Simulation summary

crystal & space group & method & result \\
\hline
RaAg$_2$GeS$_4$ & I$\bar{4}$2m, No. 121 & r2SCAN & average electron effective mass 0.23 m_e \\
BaS & Pm-3m & r2SCAN+rVV10 & average volume of barium atoms by Bader partitioning 25.2 Å³; average volume of sulfur atoms by Bader partitioning 30.2 Å³ \\
Tl2VBr4Cl2 & C2/m & r2SCAN + spin-orbit coupling & m$_L$(V) with the spin axis along [0.21 1 −0.59] -0.042 μ_B; m$_L$(V) with the spin axis along [−0.50 0.70 1] -0.044 μ_B \\
SrNiAl$_4$ & Cmcm, No. 63 & r2SCAN & shortest Ni–Al bond length 2.31 angstrom; d$_{NN}$(Al–Al) 2.60 angstrom; shortest Sr–Al bond length 3.16 angstrom \\
C$_{13}$H$_8$N$_2$O$_5$ & P$\bar{1}$, No. 2 & r2SCAN+rVV10 & N 2p orbital occupancy per atom 1.9; N 2p-band center vs. VBM (occupied states) -7.50 eV \\
Mg7Al22O40 & Cm & r2SCAN & a-axis hole effective mass 2.1 m_e; effective mass of holes in the b direction 6.2 m_e \\
WC-type VN & - & r2SCAN & Fermi-level density of states 0.10 per eV per atom \\
TlAc(PO$_4$)$_2$ & R$\bar{3}$, No. 148 & r2SCAN shifted to the HSE06 gap & direct absorption onset at α = 1 μm⁻¹ 4.85 eV; theoretical onset–gap separation (E$_{onset}$ − E$_{gap}$) 0.31 eV; direct absorption onset at α = 10 μm⁻¹ 5.09 eV; linear absorption coefficient (direct transitions, 589 nm) 0.00 per μm; maximum theoretical PV efficiency for a 0.5-micrometer-thick absorber (direct absorption only) 0.0 % \\
Ce$_5$Fe$_2$B$_6$ & R$\bar{3}$m, No. 166 & r2SCAN & free-carrier plasma energy without interband screening 1.35 eV; lowest of the three principal unscreened plasma energies 0.68 eV; lowest plasmon frequency 15.17 eV; opaque-surface solar absorptance α$_{sol}$ 44 %; daylight transmittance of a 10 nm film 21 %; energy width ΔE of the hyperbolic window 0.00 eV \\
K$_2$ErBiSe$_4$ & P2/m, No. 10 & r2SCAN+rVV10 & average Bader charge of K 0.80 e; average Bader charge of Er 1.91 e; average Bader charge of Bi 1.21 e; average Bader charge of Se -1.18 e \\
Eu$_2$CdP$_2$ & Cmc2$_1$, No. 36 & r2SCAN+rVV10 & net magnetization 2.80 Bohr magnetons per atom \\
Zr₄AuN₂ & Cmcm & r2SCAN & Zr-4d N(E$_F$) per eV per Zr atom 0.57; Au-5d N(E$_F$) per eV per Au atom 0.14; N-2p N(E$_F$) per eV per N atom 0.083 \\
La2ScMg5 & I4/mmm & r2SCAN & local magnetic moment on La 0.15 μ_B; local magnetic moment on Sc 0.07 μ_B \\
Lu2NiGeO6 & R-3 & r2SCAN+U & formation energy -2.75 eV atom⁻¹ \\
SrAg$_2$TiS$_4$ & I222, No. 23 & r2SCAN & electric field gradient V$_{zz}$ at Ti -2.11 ×10²¹ V/m²; η$_Q$(Ti) 0.82; Ti NQCC (absolute value) 12.6 MHz; Ti NQR frequency ν$_{NQR}$ (highest line) 2.50 MHz; electric field gradient V$_{zz}$ at S 4.68 ×10²¹ V/m²; η$_Q$(S) 0.07 \\
Ca4LaO(BO3)3 & Cm & r2SCAN & 44 component of the elastic stiffness tensor in Voigt notation 33.3 GPa; 55 component of the elastic stiffness tensor in Voigt notation 40.4 GPa; 66 component of the elastic stiffness tensor in Voigt notation 49.0 GPa; 15 component of the elastic stiffness tensor in Voigt notation -2.0 GPa; 25 component of the elastic stiffness tensor in Voigt notation 1.3 GPa; 35 component of the elastic stiffness tensor in Voigt notation 5.6 GPa \\
NaCu2AmF8 & I422 & HSE06 & theoretical band gap 3.25 eV \\
La$_2$IrPt$_3$Ge$_4$ & P$\bar{4}$m2, No. 115 & r2SCAN & formation energy -0.98 eV atom⁻¹ \\
CdGeO3 & C2/c & r2SCAN & average volume of cadmium atoms by Bader partitioning 14.2 Å³; average volume of germanium atoms by Bader partitioning 8.1 Å³; average volume of oxygen atoms by Bader partitioning 14.3 Å³ \\
C$_{12}$H$_{16}$ClN$_5$O$_2$S & P$\bar{1}$, No. 2 & r2SCAN+rVV10 & V/N 9.8 Å³/atom \\
CuCo$_2$FeCr$_8$S$_{16}$ & R3m, No. 160 & r2SCAN & pressure derivative of the band gap -18.8 meV/GPa; theoretical change in band gap per unit volumetric strain 1.75 eV; theoretical volume deformation potential of the minimum direct band gap 0.96 eV; log-log slope of magnetic moment versus volume 0.52; bulk modulus 93.5 GPa \\
CeS & Fm-3m & r2SCAN & ε′(633 nm) -1.9; imaginary permittivity ε″ at 633 nm 9.2 \\
KAg$_5$F$_8$ & P1, No. 1 & r2SCAN & net magnetization 0.00 Bohr magnetons per atom \\
CaZrTeO$_6$ & P$\bar{3}$1c, No. 163 & r2SCAN & electric field gradient V$_{zz}$ at Ca 0.04 ×10²¹ V/m²; η$_Q$(Ca) 0.00; Ca NQCC (absolute value) 0.039 MHz; Ca NQR frequency ν$_{NQR}$ (highest line) 0.008 MHz; electric field gradient V$_{zz}$ at Zr 9.55 ×10²¹ V/m²; η$_Q$(Zr) 0.00 \\
Lu5NiPb3 & P63/mcm & r2SCAN & plasma energy ħω_p 2.61 eV; Fermi velocity v$_F$ (rms) 3.03 ×10⁵ m/s; ρλ 24.3 ×10⁻¹⁶ Ω m²; lowest plasma frequency ω$_p$ 2.11 eV; largest intraband plasma frequency 3.40 eV; ρ$_{0λ}$ along the best axis 16.3 ×10⁻¹⁶ Ω m² \\
CaTiF6 & R-3 & r2SCAN & m$_h$ (∥ ab) 12 m_e; m$_h$* along c 12 m_e \\
Ir$_3$ZnIn$_2$ & P4/mmm, No. 123 & r2SCAN & reflectance at 450 nm 47 %; reflectance at 550 nm 50 %; reflectance at 633 nm 53 %; reflectance at 650 nm 53 % \\
ZrCo & Cmcm, No. 63 & r2SCAN & theoretical band gap 0.00 eV \\
BaP3 & P21/c & r2SCAN + spin-orbit coupling & VB spin splitting 0.00 meV; k-linear spin-splitting coefficient of the valence band 0.00 eV Å; spin splitting of the conduction band 0.00 meV; conduction-band spin-splitting coefficient α 0.00 eV Å \\
Cu$_3$Zn$_4$Al & C2/m, No. 12 & r2SCAN & shortest Cu–Zn bond length 2.54 angstrom; shortest Cu–Al bond length 2.55 angstrom; d$_{NN}$(Zn–Zn) 2.57 angstrom \\
Rb$_3$NaPb$_4$ & Cmcm, No. 63 & r2SCAN & average volume of rubidium atoms by Bader partitioning 35.1 Å³; average volume of sodium atoms by Bader partitioning 11.8 Å³; average volume of lead atoms by Bader partitioning 54.5 Å³ \\
NbVPd & P-1 & r2SCAN & average volume of niobium atoms by Bader partitioning 15.8 Å³; average volume of vanadium atoms by Bader partitioning 12.6 Å³; average volume of palladium atoms by Bader partitioning 17.6 Å³ \\